We ran r²SCAN+rVV10 on fluorine-modified α-Al2O3(0001) (10.2 O/nm² of the bare surface replaced, each by 2 F) (1.37 nm² cell) (remark: a rebuilt layer, which a real surface needn't reach) and found that its initial mean Bader charge of surface Al later bonded to 2 added F is 2.60 e, its post-modification mean Bader charge of surface Al bound to 2 added F is 2.61 e, its pre-modification average Al–O back-bond distance (bonds that remain unbroken) at surface Al sites that bind 2 added F is 1.916 Å and its mean Al–O back-bond length after modification, intact back bonds of surface Al bonded to 2 added F is 1.891 Å. We ran r²SCAN+rVV10 on HF-exposed a-HfO2 (initially 6.7 OH/nm²), HF uptake 6.7 nm⁻² (1.20 nm² cell) (remark: a rebuilt layer, which a real surface needn't reach; one patch of a glass that a learned potential made) and found that its initial mean Bader charge of surface O later bonded to 1 added H is -1.34 e, its post-modification mean Bader charge of surface O bound to 1 added H is -1.29 e, its pre-modification average O–Hf back-bond distance (bonds that remain unbroken) at surface O sites that bind 1 added H is 2.162 Å and its mean O–Hf back-bond length after modification, intact back bonds of surface O bonded to 1 added H is 2.277 Å. When 4H-SiC(0001), with one H on each top Si atom, after adsorbing 4.1 HF per nm² (0.98 nm² cell) is calculated with r²SCAN+rVV10 (remark: a rebuilt layer, which a real surface needn't reach; on the hexagonally stacked one of this polytype's two terraces), the initial mean Bader charge of surface C later bonded to 1 added H is -2.89 e, the post-modification mean Bader charge of surface C bound to 1 added H is -2.19 e, the pre-modification average C–Si back-bond distance (bonds that remain unbroken) at surface C sites that bind 1 added H is 1.883 Å and the mean C–Si back-bond length after modification, intact back bonds of surface C bonded to 1 added H is 1.874 Å. When initially bare ZrO2(-111) (monoclinic phase), 0.8 O/nm² exchanged, 2 F in for every O out (1.33 nm² cell) is calculated with r²SCAN+rVV10, the initial mean Bader charge of surface Zr later bonded to 1 added F is 2.65 e, the post-modification mean Bader charge of surface Zr bound to 1 added F is 2.70 e, the pre-modification average Zr–O back-bond distance (bonds that remain unbroken) at surface Zr sites that bind 1 added F is 2.174 Å and the mean Zr–O back-bond length after modification, intact back bonds of surface Zr bonded to 1 added F is 2.156 Å. We ran r²SCAN+rVV10 on a rearranged form of fluorinated wurtzite ZnO(10-10), with F, after replacing 4.5 O per nm² by 2 F each (1.34 nm² cell) (remark: a rebuilt layer, which a real surface needn't reach) and found that its initial mean Bader charge of surface Zn later bonded to 1 added F is 1.32 e, its post-modification mean Bader charge of surface Zn bound to 1 added F is 1.37 e, its ⟨d⟩ before modification (intact back bonds to F and O, surface Zn receiving 1 added F) is 1.964 Å and its avg. length of intact Zn–F/Zn–O back bonds, after modification, surface Zn with 1 added F is 1.956 Å. We ran r²SCAN+rVV10 on initially bare (110)-oriented rutile TiO2 after a surface uptake of 3.5 × 10¹⁴ HCl/cm² (1.15 nm² cell) (remark: a rebuilt layer, which a real surface needn't reach; sensitive to the slab's thickness) and found that its initial mean Bader charge of surface O later bonded to 1 added H is -1.04 e, its post-modification mean Bader charge of surface O bound to 1 added H is -1.22 e, its pre-modification average O–Ti back-bond distance (bonds that remain unbroken) at surface O sites that bind 1 added H is 1.817 Å and its mean O–Ti back-bond length after modification, intact back bonds of surface O bonded to 1 added H is 1.985 Å. When hydroxylated MgO(111), with 13.1 bridging OH per nm², after adsorbing 8.7 HF per nm² (0.92 nm² cell) is calculated with r²SCAN+rVV10 (remark: a rebuilt layer, which a real surface needn't reach), the initial mean Bader charge of surface Mg later bonded to 2 added F is 1.75 e, the post-modification mean Bader charge of surface Mg bound to 2 added F is 1.76 e, the pre-modification average Mg–O back-bond distance (bonds that remain unbroken) at surface Mg sites that bind 2 added F is 2.081 Å and the mean Mg–O back-bond length after modification, intact back bonds of surface Mg bonded to 2 added F is 2.073 Å. When initially bare TiN(111), ending in Ti, after replacing 6.5 N per nm² by 3 Cl each (0.93 nm² cell) is calculated with r²SCAN+rVV10 (remark: a rebuilt layer, which a real surface needn't reach; r2SCAN+rVV10's magnetism here may be an artefact; the slab may be too thin), the mean Bader charge of lifted surface Ti bonded to 4 Cl from the added atoms, before modification is 1.04 e, the mean Bader charge on the modified surface, lifted Ti bonded to 4 added Cl is 1.74 e, the average pre-modification Ti–N bond distance over the unbroken backbonds of lifted surface Ti coordinated to 4 added Cl is 2.059 Å and the ⟨d(Ti–N)⟩ after modification (unbroken back bonds, lifted surface Ti bound to 4 added Cl) is 2.007 Å.